Calculated properties

Crystal, Symmetry, System, Functional, Remark, Result
orthorhombic CdZn2S3, "Imm2, no. 44", "neutral zinc vacancy defect (VZn), 30-atom cell", DD-PBE0, doubtful, total magnetic moment per cell 0.500 Bohr magnetons; largest local magnetic moment (spin contribution) 0.290 Bohr magnetons
rhombohedral AgNCO, "R-3, no. 148", "neutral carbon vacancy defect (VC), 24-atom cell", GGA-PBEsol, -, total magnetic moment per cell 2 Bohr magnetons; largest local magnetic moment (spin contribution) 0.471 Bohr magnetons
Ir4Cu3O12, Im-3, "Rh substituting for Ir, 1 in 8", r²SCAN-L, doubtful, total magnetic moment per cell 0.015 Bohr magnetons
orthorhombic Ga3AlN4, "Pmm2, no. 25", "neutral gallium vacancy defect (VGa) (site 1 of 2), 32-atom cell", r²SCAN+rVV10, -, total magnetic moment per cell 3 Bohr magnetons; largest local magnetic moment (spin contribution) 0.585 Bohr magnetons
hexagonal cesium tetrafluoroaluminate, "P-62m, no. 189", "silicon at the aluminum position (SiAl), 1 in 6", r²SCAN, doubtful, total magnetic moment per cell 0.333 Bohr magnetons; largest local magnetic moment (spin contribution) 0.007 Bohr magnetons
alpha-MoO3, Pnma, "Ge substituting for Mo, 12.5% Ge", r²SCAN, -, total magnetic moment per cell 2 Bohr magnetons; largest local magnetic moment (spin contribution) 0.845 Bohr magnetons
monoclinic Mg3Cd3S5Te, "Cm, no. 8", "phosphorus at the sulfur position (PS) (site 3 of 5), 1 in 15", GGA-PBEsol, doubtful, total magnetic moment per cell 0.000 Bohr magnetons; largest local magnetic moment (spin contribution) 0.075 Bohr magnetons
tetragonal YbMnSb2, "P4/nmm, no. 129", "neutral manganese antisite on the antimony site (MnSb) (4-fold site), 32-atom cell", HSE, 4f levels left out, total magnetic moment per cell 4 Bohr magnetons; largest local magnetic moment (spin contribution) 4.068 Bohr magnetons; calculated occupied-unoccupied gap 0.000 eV
rutile titania, -, "lanthanum at the titanium position (LaTi), 25% La", LDA, -, total magnetic moment per cell 1 Bohr magnetons; largest local magnetic moment (spin contribution) 0.553 Bohr magnetons
Sr3MoO6, R-3, "neutral Sr interstitial, 40-atom cell", TASK, -, total magnetic moment per cell 1.998 Bohr magnetons; largest local magnetic moment (spin contribution) 0.855 Bohr magnetons
rhombohedral K2BaMo2O8, "R-3m, no. 166", "niobium at the molybdenum position (NbMo), 1 in 4", WC, -, total magnetic moment per cell 1 Bohr magnetons; largest local magnetic moment (spin contribution) 0.282 Bohr magnetons
tetragonal digallium pentatelluride, "I4/m, no. 87", "molybdenum at the tellurium position (MoTe) (4-fold site), 1 in 20", GGA-PBEsol, -, total magnetic moment per cell 4 Bohr magnetons; largest local magnetic moment (spin contribution) 2.982 Bohr magnetons
CaThI6, R-3, "neutral Ca interstitial, 32-atom cell", SCAN, -, total magnetic moment per cell 2 Bohr magnetons; largest local magnetic moment (spin contribution) 0.344 Bohr magnetons
rhombohedral potassium niobium oxide, "R3m, no. 160", "lead at the niobium position (PbNb), 1 in 7", r²SCAN, -, total magnetic moment per cell 1 Bohr magnetons; largest local magnetic moment (spin contribution) 0.089 Bohr magnetons
orthorhombic Cs4AgI3, "Cmmm, no. 65", "zinc at the silver position (ZnAg), 1 in 4", r²SCAN, -, total magnetic moment per cell 1 Bohr magnetons
SrAl4O7, C2/c, "Cd substituting for Al (site 1 of 2), 1 in 16", GAM, -, total magnetic moment per cell 1 Bohr magnetons; largest local magnetic moment (spin contribution) 0.500 Bohr magnetons